* Y2PtSi2 (space group C2/m, #12): r2SCAN (remark: metallic, and in good metals electrons carry most of the heat) B/G 1.72, longitudinal wave speed cL 5.25 km/s, transverse sound velocity 3.00 km/s, Debye-averaged speed of sound 3.34 km/s, Debye temperature 366 K, κL,min 0.85 W/(m·K)